Computed values

Compound, Space group, Method, Remark, Magnetic moment [μB/atom]
Na₁₀Cu₆MgO₁₂, Cm, r2SCAN+U, the magnetic order is undecided, 0.21